| Compound | Symmetry | Case | Theory | Remark | Result | lab value |
|---|---|---|---|---|---|---|
| Al1 As5 In4 | No. 119 | using the In4AlP5 cell parameters | GW (G0W0@r²SCAN) | - | calculated min. direct gap 1.452 eV | - |
| Cu3 Pt2 Rh1 | No. 123 | - | hybrid DFT (HSE06) | - | enthalpy of formation -0.1 eV per atom | - |
| Ge1 In1 Sb1 | No. 8 | using the InGeBi cell parameters | DFT (PBEsol) | - | lowest q = 0 optical phonon frequency ν_opt (minus sign if imaginary) 36.94 cm-1 | - |
| Zr2AuCu | P4/mmm | - | DFT (PBEsol) | - | C33 151.6 GPa; C44 40.17 GPa; Drude plasma energy ħω_p averaged over directions 4.223 eV; in-plane Drude plasma frequency 4.033 eV; free-carrier plasma energy in the c direction 4.579 eV; direction-averaged resistivity scaling figure of merit (ρ_0λ) 10.32 10⁻¹⁶ Ω m² | - |
| Ta2WVS8 | Pmm2 | - | rVV10 | - | lowest q = 0 optical phonon frequency ν_opt (minus sign if imaginary) 21.29 cm-1 | - |
| Ge1 Ni2 Si5 Sr2 | No. 38 | external pressure of 6 GPa | DFT (PBEsol) | - | lowest q = 0 optical phonon frequency ν_opt (minus sign if imaginary) 115.9 cm-1 | - |
| strontium stannate | No. 74 | shear strain of +1.5% between the [010] and [100] directions | hybrid DFT (HSE06) | - | calculated electronic band gap 3.5 eV | SrSnO3 (Pnma): optical gap 3.88 eV (298 K, direct allowed, undoped sample, UV-visible absorption) |
| Hg4 S1 Se2 Te1 | No. 10 | - | hybrid DFT (HSE06) | - | calculated electronic band gap 0.0 eV | - |
| Al1 B1 Ga2 P4 | No. 160 | using the Ga2AlBAs4 cell parameters | DFT (r2SCAN) | - | calculated electronic band gap 0.9 eV | - |
| Hf1 O8 Zr3 | No. 121 | - | PET-MAD-S 1.6 (machine-learned potential) | - | atomic volume 11 A^3/atom | - |
| Cd3 Mg1 S1 Te3 | No. 6 | - | PET-MAD-S 1.6+D3(BJ) (machine-learned potential) | - | bulk modulus K 43 GPa | - |
| In3 O2 | No. 166 | - | DFT (r2SCAN) | - | lowest q = 0 optical phonon frequency ν_opt (minus sign if imaginary) -59.58 cm-1 | - |
| Be1 Mn1 O4 Zn2 | No. 121 | uniaxial [110] strain of -2.4%, laterally clamped | CAM-B3LYP | without LO-TO splitting | highest optical phonon frequency at Γ 692 cm-1 | - |
| Cd2 Mg1 S3 | No. 71 | - | DFT (PBEsol) | - | atomic volume 19 A^3/atom | - |
| MoWGe4 | Cmmm | at 9 GPa | WC | - | DOS within ~0.2 eV of E_F 0.239 states/eV per atom | - |
| Al4 Ni1 Pt1 Rh2 | No. 166 | - | DFT (PBEsol) | - | atomic volume 13 A^3/atom | - |
| OsRuAs4 | P2/m | - | PBEsol+DMFT | - | calculated electronic band gap 0.5 eV | - |
| C4 Hf2 Nb1 V1 | No. 65 | - | PET-MAD-S 1.6 (machine-learned potential) | - | polycrystalline shear modulus in the Voigt-Reuss-Hill approximation 166.2 GPa; aggregate Young's modulus Y (VRH) 406.1 GPa; Hill-averaged Poisson ratio 0.222; longitudinal wave speed c_L in a polycrystal 6.788 km s⁻¹; polycrystalline transverse sound velocity 4.060 km s⁻¹; Debye characteristic temperature from elastic data 596.1 K | - |
| CsRb2At3 | P-3m1 | -0.5% biaxial strain in the (0001) plane | DFT-LDA | - | atomic volume 51 A^3/atom | - |
| Cd1 Mg1 S4 Zn2 | No. 111 | - | GW (G0W0@r²SCAN) | - | calculated electronic band gap 3.5 eV | - |
| tantala | No. 65 | under biaxial strain of +1% in the (001) plane | DFT-LDA | - | energy relative to the unstrained structure 5.115 meV/atom; ⟨σ_∥⟩ (tension positive) 5.922 GPa | - |
| Al2 Rh1 Ru2 Ti1 | No. 65 | - | DFT (PBEsol) | - | Debye characteristic temperature from elastic data 512.2 K | - |
| magnesium boron nitride | No. 123 | - | r²SCAN+SOC | doubtful | hole conductivity effective mass (directional harmonic mean) 0.835 m_e | - |
| Ag1 Cu5 Pt4 | No. 47 | - | MACE-MPA-0 (machine-learned potential) | - | atomic volume 14 A^3/atom | - |
| Ir1 Ru1 | No. 51 | - | DFT (r2SCAN) | - | bulk modulus K 362 GPa | - |
| N1 Y3 Zn1 | No. 47 | using the MgY3N cell parameters | PET-OMat-S (machine-learned potential) | - | lowest q = 0 optical phonon frequency ν_opt (minus sign if imaginary) 63.01 cm-1 | - |
| Ti4Fe | I4/m | - | DFT (r2SCAN) | without LO-TO splitting | highest optical phonon frequency at Γ 283 cm-1 | - |
| C3 Ge1 Si4 | No. 25 | under biaxial strain of +2% in the (001) plane, other dimensions fixed | r²SCAN+SOC | - | DOS within ~0.2 eV of E_F 0.092 states/eV per atom; ⟨σ_∥⟩ (tension positive) 6.921 GPa | - |
| Al3 As3 Ga1 Sb1 | No. 8 | under biaxial strain of -1.5% in the (100) plane | DFT (PBEsol) | - | energy relative to the unstrained structure 5.146 meV/atom; ⟨σ_∥⟩ (tension positive) -2.316 GPa | - |
| Ge1 Si1 Ti1 | No. 12 | using the MoGeSi cell parameters | DFT (r2SCAN) | - | DOS within ~0.2 eV of E_F 0.769 states/eV per atom; direction-averaged resistivity scaling figure of merit (ρ_0λ) 7.850 10⁻¹⁶ Ω m² | - |
| B2 Pd3 | No. 167 | - | vdW-DF-C09 | - | calculated electronic band gap 0.0 eV | - |
| Hg2 Se1 Te3 Zn2 | No. 115 | - | DFT-LDA | without LO-TO splitting | highest optical phonon frequency at Γ 194 cm-1 | - |